Compound, Space group, Case, Functional, Static dielectric constant κ
YSeO3F, P21/m, -0.75% uniaxial strain along [100], r²SCAN+D3(BJ)-ATM, 8.0